Simulation summary

| formula | symmetry | system | theory | remark | result |
|---|---|---|---|---|---|
| KLiS | P63/mmc, hexagonal | (11-20) facet, 8.3 Å slab | r2SCAN | - | IP 4.35 eV |
| HfAuIn | F-43m | Ag substituting for Au, 1 in 16 | HSE06 | - | calculated widest band gap in the vicinity of the Fermi level 0.595 eV; calculated energy separation between the highest filled and lowest empty states 0.595 eV |
| HfPt3Se8 | C2/m, monoclinic | - | HSE06+D3 | - | calculated smallest valence-to-conduction band gap at the same k-point 1.093 eV |
| Al3AsSb2 | P63mc | - | LDA | - | electron band mass 0.11 m_e |
| AlMgZr | P-62m, hexagonal | - | LDA | doubtful: it includes the strain energy of another functional's geometry | heat of formation -0.22 eV/atom |
| Cu2Mg4Y3 | - | slab cut parallel to the (001) plane, approximately 8 Å thick, indexed in the ordered unit cell, with Sc on the outermost Y sites | PBEsol | - | average nearest-neighbour interatomic distance 2.750 Å; vertical distance between the top and bottom atoms 5.225 Å; nearest-neighbor distance between a substituted site and the rest of the film 2.555 Å |
| Be2Hf | P6/mmm | (11-20) surface, 11.3 Å film | PBEsol | - | electronic density of states near the Fermi level (within about 0.2 eV) 0.889 states/eV per atom |
| Br5Fr4Rb | Immm, orthorhombic | (010) facet, 14.5 Å slab | HSE06 | - | average nearest-neighbour interatomic distance 3.631 Å; geometric slab thickness excluding atomic radii 11.17 Å; shortest interatomic distance 3.523 Å |
| MoSiTa | P-62m, hexagonal | As_Si center (6-fold site), substituted fraction x = 1/9 | HSE06 | - | energy of substitution 0.52 eV |
| NiBiTe | P3m1 | P substituting for Bi, 1 in 9 | rev-vdW-DF2 | - | electronic density of states near the Fermi level (within about 0.4 eV) 0.524 states/eV per atom |
| BiIn10Sn4 | I4/m, tetragonal | neutral Bi_i center, cell size N_atoms = 30 | BEEF-vdW | - | electronic density of states near the Fermi level (within about 0.4 eV) 0.492 states/eV per atom |
| Ge2Ni3Pd3Si | P31m, trigonal | neutral N_i center, cell size N_atoms = 27 | HSE06 | - | electronic density of states near the Fermi level (within about 0.4 eV) 0.228 states/eV per atom |
| ordered GaP0.2As0.4Sb0.4 | Cm, monoclinic | (010) facet, 4.1 Å slab | PBEsol | - | surface energy γ 0.52 J/m² |
| Cd5MgSe6 | R3, rhombohedral | As_Se center (site 2 of 4), substituted fraction x = 1/12 | HSE06 | - | calculated widest band gap in the vicinity of the Fermi level 1.465 eV; calculated energy separation between the highest filled and lowest empty states 0.000 eV |
| Ag2BaIn2 | P4/nmm, tetragonal | (100) facet, 7.2 Å slab | WC | - | electronic density of states near the Fermi level (within about 0.2 eV) 0.667 states/eV per atom |
| AlBGaN3 | Cmc21, orthorhombic | neutral N_i center, cell size N_atoms = 24 | HSE06 | - | calculated widest band gap in the vicinity of the Fermi level 2.380 eV; calculated energy separation between the highest filled and lowest empty states 1.919 eV; net spin magnetic moment per cell 1 Bohr magnetons; largest on-site spin moment 0.243 Bohr magnetons |
| CdHgS3Zn | Pmm2, orthorhombic | Au_Zn center (site 2 of 2), substituted fraction x = 1/4 | PBEsol | - | energy of substitution 2.40 eV |
| Au7Pt | Fm-3m, cubic | neutral Vac_Pt center, supercell of 32 atoms, under gold-rich conditions | PBEsol | - | E_f 0.91 eV |
| GeSnTe3 | Ima2, orthorhombic | - | PBEsol | - | incompressibility 30 GPa |
| GaNb6Pt | I4/mmm, tetragonal | (100) facet, 11.9 Å slab | SG4 | - | work function φ 4.54 eV |
| Cu2GeSTe2 | Imm2, orthorhombic | (100) facet, 4.2 Å slab | HSE06 | doubtful: this k-mesh is coarse for a metal | EA 3.70 eV |
| Pd3Se2Te2 | Cm, monoclinic | - | PET-MAD-S 1.6 (machine-learned potential) | doubtful: it includes the strain energy of another functional's geometry | excess enthalpy over a mechanical mixture of R-3m Pd3Te4 and R-3m Pd3Se4 -1.651 meV/atom |
| Sr2Pd | I4/mmm | Li substituting for Pd, 1 in 9 | PBEsol | - | electronic density of states near the Fermi level (within about 0.4 eV) 0.719 states/eV per atom |
| GdO2Rb | R-3m, rhombohedral | (11-20) facet, 3.5 Å slab | CHGNet 0.3.0 (machine-learned potential) | - | surface energy γ 0.46 J/m² |